Compound & Space group & Method & Remark & Th2Cu–Th2Cd mixing energy (I4/mcm endmembers as reference) [meV per atom] \\
\hline
Th4CdCu & I422 & r2SCAN+SOC & doubtful: it includes the strain energy of another functional's geometry & 37.30 \\